Simulation summary

YTlSe2 (P63/mmc)
functional: HSE06+BSE
refractive index at 589 nm including excitonic effects: 3.233

paraelectric barium aluminum oxide, +5.4% shear deformation between [1-100] and [0001]
functional: HSE06+BSE
refractive index at 589 nm including excitonic effects: 1.789
experimental value: unstrained BaAl2O4 (P63): refractive index = 1.683 (at 589 nm)

zinc aluminate spinel, uniaxial ε_[111] = -2.25%, ε⊥ = 0
functional: HSE06+BSE
refractive index at 589 nm including excitonic effects: 1.825
experimental value: unstrained ZnAl2O4 (gahnite, Fd-3m): refractive index = 1.8 (at 589 nm, approximate value)

Ga2Hf2O7 (C2/m)
functional: G0W0+BSE
refractive index at 589 nm including excitonic effects: 2.135

Sr2Ga2Al2TeS7 (Cm), +2.4% [100] uniaxial strain
functional: HSE06+BSE
refractive index at 589 nm including excitonic effects: 2.513

AlB2N3 (P3m1), -0.5% uniaxial strain along [11-20]
functional: HSE06+BSE
refractive index at 589 nm including excitonic effects: 2.259

magnesium orthostannate (Mg2SnO4) (Pbam)
functional: HSE06+BSE
refractive index at 589 nm including excitonic effects: 1.896

zinc orthosilicate phase II
functional: HSE06+BSE
refractive index at 589 nm including excitonic effects: 1.841
experimental value: Zn2SiO4 (willemite): refractive index = 1.691 (natural mineral)

Sr6HfO8 (Fm-3m)
functional: HSE06+BSE
refractive index at 589 nm including excitonic effects: 1.910

Sc2InAlN4 (R-3m)
functional: HSE06+BSE
refractive index at 589 nm including excitonic effects: 2.845

KInO2 (P-3m1)
functional: HSE06+BSE
refractive index at 589 nm including excitonic effects: 2.029

Sr2CaO3 (P-3m1)
functional: G0W0+BSE
refractive index at 589 nm including excitonic effects: 1.958